Task: estimate the r²SCAN+rVV10 result for NiSc6Cl10 in P-1.
Answer: net magnetization 0.00 Bohr magnetons per atom

Task: estimate the r²SCAN result for Mg2Hg in Pmma.
Answer: net magnetization 0.00 Bohr magnetons per atom

Task: estimate the r²SCAN+rVV10 result for rhombohedral AgSn6As2P in No. 166.
Answer: net magnetization 0.00 Bohr magnetons per atom

Q: What does HSE give for triclinic BiHg2BeF7 in No. 2?
A: The net magnetization is 0.00 Bohr magnetons per atom.

Q: What does r²SCAN give for BaTeO3 in Pnma?
A: The net magnetization is 0.00 Bohr magnetons per atom.

Task: estimate the HSE06+D3 result for tetragonal KInS2 in No. 140.
Answer: net magnetization 0.00 Bohr magnetons per atom

Task: estimate the r²SCAN result for hexagonal NbOs3 in No. 194.
Answer: net magnetization 0.00 Bohr magnetons per atom

Task: estimate the r²SCAN+rVV10 result for hexagonal InAlO3 in No. 194.
Answer: net magnetization 0.00 Bohr magnetons per atom

Task: estimate the r²SCAN+rVV10 result for NH4GeH2Cl in P-1.
Answer: net magnetization 0.00 Bohr magnetons per atom

Task: estimate the r²SCAN+rVV10 result for rhombohedral Cu2Au2Sn5 in No. 160.
Answer: net magnetization 0.00 Bohr magnetons per atom

Q: What does r²SCAN give for CaZnSn2O6 in R3?
A: The net magnetization is 0.00 Bohr magnetons per atom.

Task: estimate the r²SCAN+rVV10 result for monoclinic PdBr2F in No. 5.
Answer: net magnetization 0.00 Bohr magnetons per atom

Task: estimate the r²SCAN+rVV10 result for trigonal Zr2CI2 in No. 164.
Answer: net magnetization 0.00 Bohr magnetons per atom

Q: What does r²SCAN give for cubic lutetium pyrosilicate (Lu2Si2O7) in No. 227?
A: The net magnetization is 0.00 Bohr magnetons per atom.

Q: What does r²SCAN+D4 give for monoclinic Hg3(SCN)2 in No. 12?
A: The net magnetization is 0.00 Bohr magnetons per atom.

Task: estimate the HSE06+D3 result for orthorhombic NaMgSb in No. 62.
Answer: net magnetization 0.00 Bohr magnetons per atom